First-principles data

compound, symmetry, case, method, remark, highest Γ-point phonon frequency [cm⁻¹]
TeAsCl, "P63mc, No. 186", uniaxially strained by -1.2% along [1-100], r2SCAN+D3(BJ), without LO-TO splitting, 265
Ru5W3, "P-6m2, No. 187", -, PET-OMAD-S (machine-learned potential), without LO-TO splitting, 238
Ag2Pt5Pd, "Immm, No. 71", uniaxially strained by +0.8% along [001], EAM (force field), without LO-TO splitting, 220
CaMnS2O8, C2/m, -, r2SCAN meta-GGA, without LO-TO splitting, 1239
Zn2Hg2CdSe5, "R3m, No. 160", -, Stillinger-Weber (force field), without LO-TO splitting, 315
Ni2C, I4/mcm, at 8 GPa, CHGNet 0.3.0 (machine-learned potential), without LO-TO splitting, 463
GaAl3P3As, Pmm2, -, DFT (PBEsol), without LO-TO splitting, 453
zinc(II) oxide, "P63mc, No. 186", +0.5% isotropic strain within the (11-20) plane, PET-MAD-S 1.6 (machine-learned potential), without LO-TO splitting, 557